InGa$_2$As$_3$ (Imm2, No. 44), under 1 GPa
functional: GGA-PBEsol
bulk elastic modulus: 69 GPa